Simulation summary

Within rev-vdW-DF2, orthorhombic InAlS2Se in No. 36 is found to have a hole eff. mass (directional harmonic avg.) of 0.795 m_0.